Calculated properties

crystal; symmetry; system; functional; remark; result
the reaction AlH(CH3)2* → AlH(CH3)* + CH3* on Al-terminated θ-CuAl2(001) precovered with 15.7 Al per nm²; -; 1.46 nm² cell; rev-vdW-DF2; this method puts whole depositions too far uphill; reaction energy for separately adsorbed reactants and products -0.15 eV
glassy InGaZnO4; -; "O atom (bonded to 2 In and 1 Ga; 3.82 Å from the defect) at interstitial H (charge -1; as H on metal; nearest metals In at 1.8 Å, In at 1.8 Å, Ga at 2.7 Å, Ga at 3.1 Å and In at 3.2 Å)"; r2SCAN; "such values missed their lab check; a learned potential made the glass; usually not the lowest form at this charge"; "¹⁷O NMR quadrupolar coupling parameter C_Q 3.76 MHz; EFG tensor asymmetry 0.19"
monoclinic HfO2; P21/c, no. 14; lead substitutional on hafnium (Pb_Hf), spin state with total moment 0 μB for defect charge 0 and 1 μB for defect charge -1; DD-r²SCAN + one-dimensional multiphonon theory with HSE06 coupling; "one charge is never the lowest (negative U); such values missed their lab check badly, and real capture can be far faster"; electron-capture cross section of the 0 charge state at 300 K, direct multiphonon process 5.1e-19 cm²
amorphous WO3 with 4.1 OH per nm² (a model of tungsten's native oxide); -; dimethylbis(methylcyclopentadienyl)hafnium adsorbed, 1.46 nm² cell, gas at 10 Pa; transition-state theory on rev-vdW-DF2//r²SCAN+rVV10; "not checked against measurements; one patch of a glass that a learned potential made"; log10 of the fractional coverage of physisorbed or chemisorbed intact molecules in equilibrium with the gas at 250 °C, not counting reactions -6.4